When AlAs (F-43m) (under a constant hydrostatic pressure of 8 GPa, in tension along [111], other stresses relaxed, stress and strain counted from the hydrostatic state) is calculated with r²SCAN, the minimum Al–As distance at maximum stress among atoms that are neighbors in the unstrained crystal is 2.41 angstrom and the longest Al-As distance at maximum stress among pairs that are neighbours in the undeformed lattice is 2.85 angstrom.